Simulation summary

AsISr2 (R-3m, #166) (uniaxially strained by +3% along [1-100], zero transverse strain) was studied in HSE06 hybrid DFT, where its theoretical bandgap energy equals 2.2 eV.